Calculated properties

| Compound | Symmetry | System | Theory | Result |
|---|---|---|---|---|
| C₃H₁₂BN | P2₁/c | - | r²SCAN+rVV10 shifted to the HSE06 gap | refractive index at 589 nm (nearly perpendicular to the bc plane) 1.53; refractive index at 589 nm (along b) 1.55; refractive index at 589 nm (at 5° from c) 1.56 |
| BaAg(CO3)2 | C2/c | - | DFT (r2SCAN) | mean Bader basin volume (Ag) 16.6 Å³; mean Bader basin volume (Ba) 22.8 Å³; mean Bader basin volume (C) 3.0 Å³; mean Bader basin volume (O) 14.0 Å³ |
| RbAu(SeO₄)₂ | C2/m | - | DFT (r2SCAN) | electron density of states mass 6.6 m_e; effective density of conduction states at 300 K 4.3e+20 per cm³; distance to the next conduction band 3.07 eV; hole mass 5.1 m_e; hole density of states mass 12 m_e; effective density of valence states at 300 K 1.1e+21 per cm³ |
| Cs₄KHg₃F₁₂ | Im3̄m | - | DFT (r2SCAN) | mean Bader charge (Cs) 0.93 e; mean Bader charge (K) 0.89 e; mean Bader charge (Hg) 1.39 e; mean Bader charge (F) -0.73 e |
| TbH₂I | R3̄m | - | r²SCAN+rVV10 | nearest neighbours (Tb–H) 2.23 Å; nearest neighbours (Tb–I) 3.10 Å |
| NbVNiIr | Pmmm | - | DFT (r2SCAN) | colour CIELAB (L*) 82; colour CIELAB (a*) 1; colour CIELAB (b*) 2; colour CIELAB (C*) 2 |
| C₁₂H₈Cl₂CoN₄S₂ | P1̄ | - | r²SCAN+rVV10 | electrons per atom (filled shells, Co 3d) 7.4; band centre from the valence band top (filled shells, Co 3d) -1.95 eV; electrons per atom (filled shells, C 2p) 2.4; band centre from the valence band top (filled shells, C 2p) -6.01 eV; electrons per atom (filled shells, N 2p) 3.5; band centre from the valence band top (filled shells, N 2p) -5.27 eV |
| Cs2RbRh3F12 | R-3m | - | DFT (r2SCAN) | field gradient Vzz (Cs) -6.67 ×10²¹ V/m²; field gradient's asymmetry (Cs) 0.00; quadrupole coupling size (Cs) 0.553 MHz; highest NQR line (Cs) 0.118 MHz; field gradient Vzz (Rb) 4.02 ×10²¹ V/m²; field gradient's asymmetry (Rb) 0.00 |
| Pd8SnAs2 | C2/m | - | DFT (r2SCAN) | states at Fermi level with spin-orbit coupling 0.42 per eV per atom |
| Sr₂Ag₃In₄Al | P4̄m2 | - | DFT (r2SCAN) | calculated band gap 0.0 eV |
| SrCu2P2 | P4/nmm | - | DFT (r2SCAN) | reflectance (450 nm) 34 %; reflectance (550 nm) 24 %; reflectance (633 nm) 37 %; reflectance (650 nm) 39 % |
| TiRhIrZn | F-43m | 193Ir Mössbauer spectrum | DFT (r2SCAN) | isomer shift against Ir metal (Ir) 0.21 mm/s; quadrupole splitting (Ir) 0.00 mm/s |